PW6B95-D3(BJ)//ωB97X-D3(BJ) predicts that the abstraction Al(CH3)2Cl(g) + OH(g) → Al(CH2)(CH3)Cl(g) + H2O(g) (remark: the same calculation in ωB97M-V missed its lab check on activation energies; the saddle lies below the separated products) has an enthalpy of activation at 298 K (doublet pathway, from separated reactants) of -104.9 kJ mol⁻¹.
ωB97M-V//PBE0-D3(BJ) gives the gas-phase reaction Zn(C2H5)I → ZnHI + C2H4 (remark: this method missed its lab check on main-group barriers) an activation enthalpy at 298 K (one step) of 205.8 kJ mol⁻¹.
ωB97M-V//ωB97X-D3(BJ) gives the gas-phase abstraction Pt(MeCp)(CH3)3 + NH2 → Pt(cyclo[C(CH2)CHCHCHCH])(CH3)3 + NH3 (remark: this method missed its lab check on activation energies) an enthalpy of activation at 298 K (doublet pathway, from separated reactants) of 28.1 kJ mol⁻¹.
r2SCAN-D4//PBE0-D3(BJ) gives the gas-phase reaction GaMe2(OiPr) → GaHMe2 + Me2CO (remark: not checked against measurements; the saddle lies below the separated products) an enthalpy of activation at 298 K (one step) of 101.0 kJ mol⁻¹.
CCSD(T)//PBE0-D3(BJ) gives the gas-phase reaction Al(vinyl)Cl2 → AlHCl2 + C2H2 (remark: not checked against measurements) an enthalpy of activation at 298 K (one step) of 211.7 kJ mol⁻¹.
r2SCAN-D4//ωB97X-D3(BJ) gives the gas-phase reaction Hf(N(CH3)2)3Cp + HOSiH2OSiH2OH → Hf(OSiH2OSiH2OH)(N(CH3)2)2Cp + HN(CH3)2 (second reactant: a molecular model of a pair of neighbouring silanols; surface modeled: silica) (remark: not checked against measurements; a proton relay through the neighboring OH wasn't searched, and can be far lower) an enthalpy of the singlet transition state relative to the separated reactants at 298 K of -57.7 kJ mol⁻¹.
ωB97M(2)//ωB97M-V gives the gas-phase reaction cyclo[CH2CH2CH2CH2CH2CH2] → cyclo[CH2CH2CH2CH2CHCH] + H2 (remark: the same calculation in ωB97M-V missed its lab check on main-group barriers) an activation enthalpy at 298 K (one step) of 506.5 kJ mol⁻¹.
PBE0-D3(BJ)//ωB97X-D3(BJ) predicts that the gas-phase protolysis Al(CH3CH(CH3)O)(CH3)2 + HCl → Al(CH3CH(CH3)O)(CH3)Cl + CH4 (remark: the same calculation in ωB97M-V missed its lab check on activation energies) has an enthalpy of the singlet transition state relative to the separated reactants at 298 K of -6.7 kJ mol⁻¹.
r2SCAN+rVV10//PBE0-D3(BJ) gives the gas-phase reaction SiBr3N(CH3)2 → CH3NCH2 + SiHBr3 (remark: the same calculation in ωB97M-V missed its lab check on main-group barriers) an activation enthalpy at 298 K (one step) of 289.2 kJ mol⁻¹.
ωB97M(2)//PBE0-D3(BJ) predicts that the gas-phase reaction TaI5 + SiH4 → TaHI4 + SiH3I (remark: not checked against measurements) has a Δ‡H (one step, 298 K, from separated reactants) of 67.8 kJ mol⁻¹.
r2SCAN-D4//ωB97X-D3(BJ) predicts that the gas-phase reaction WF6 + SiCl(OSiH3)3 → WClF5 + SiF(OSiH3)3 (second reactant: a molecular model of a chloride; surface modeled: silica) (remark: not checked against measurements) has an enthalpy of the singlet transition state relative to the separated reactants at 298 K of 113.9 kJ mol⁻¹.
ωB97M(2)//PBE0-D3(BJ) gives the gas-phase reaction SbH2(NMe2) → SbH + HNMe2 (remark: not checked against measurements; the products need a change of spin) an enthalpy of activation at 298 K (one step) of 165.4 kJ mol⁻¹.
PW6B95-D3(BJ)//ωB97X-D3(BJ) gives the gas-phase reaction Hf(CH3)2Cp2 + SiF(OSiH3)3 → Hf(CH3)Cp2F + Si(CH3)(OSiH3)3 (second reactant: a molecular model of a fluoride; surface modeled: silica) (remark: not checked against measurements) an enthalpy of the singlet transition state relative to the separated reactants at 298 K of 65.4 kJ mol⁻¹.
ωB97M(2)//PBE0-D3(BJ) gives the gas-phase reaction GeF4 + H2O → GeF3(OH) + HF (remark: not checked against measurements; the barrier from the reactants' complex may be much higher) a Δ‡H (one step, 298 K, from separated reactants) of 53.8 kJ mol⁻¹.
r2SCAN-D4//PBE0-D3(BJ) gives the gas-phase reaction TaH5 + HF → TaH4F + H2 (remark: not checked against measurements; the reactants first form a complex; the barrier from the reactants' complex may be much higher) a Δ‡H (one step, 298 K, from separated reactants) of -56.2 kJ mol⁻¹.
r2SCAN-D4//PBE0-D3(BJ) predicts that the gas-phase reaction AlEt2Cl + NH3 → AlEtCl(NH2) + C2H6 (remark: not checked against measurements; the barrier from the reactants' complex may be much higher) has a Δ‡H (one step, 298 K, from separated reactants) of -7.6 kJ mol⁻¹.